First-principles data

NbIr [P21/m], (001) surface, 19.5 Å film by HSE06 → work function 4.0 eV
Ti4Rh5Al [No. 123] by PET-OMAD-S (machine-learned potential) → bulk modulus 193 GPa
TiMo3S5Se3 [No. 8], point defect Sb_Mo (site 3 of 3), sublattice concentration 1/6 by rev-vdW-DF2 → density of states within about 0.4 eV of the Fermi level 0.319 states/eV per atom
TiMnIrSn [No. 216], (110)-oriented surface, thickness t = 4.4 Å by r2SCAN+rVV10 (remark: doubtful) → net magnetic moment 0.8 μB per atom